{"compound": "tetragonal RbNa2CrO4", "space_group": "I-42m, tetragonal", "method": "r²SCAN+U", "enthalpy of formation [eV per atom]": -2.0}
{"compound": "monoclinic C7H6ClN5Zn", "space_group": "Cc, monoclinic", "method": "r²SCAN+rVV10", "enthalpy of formation [eV per atom]": -0.1}
{"compound": "orthorhombic YPd2Al4", "space_group": "Pnma, orthorhombic", "method": "r²SCAN", "enthalpy of formation [eV per atom]": -0.8}
{"compound": "monoclinic V4O5F7", "space_group": "P21, monoclinic", "method": "r²SCAN+U", "enthalpy of formation [eV per atom]": -2.8}
{"compound": "cubic TaCo2Zn", "space_group": "Fm-3m, cubic", "method": "r²SCAN", "enthalpy of formation [eV per atom]": -0.2}
{"compound": "monoclinic C3H2N2O3", "space_group": "P21/c, monoclinic", "method": "r²SCAN+rVV10", "enthalpy of formation [eV per atom]": -0.7}
{"compound": "tetragonal VWFe", "space_group": "P4/nmm, tetragonal", "method": "r²SCAN", "enthalpy of formation [eV per atom]": -0.1}
{"compound": "tetragonal MnTiGeO6", "space_group": "P42nm, tetragonal", "method": "r²SCAN+U", "enthalpy of formation [eV per atom]": -2.3}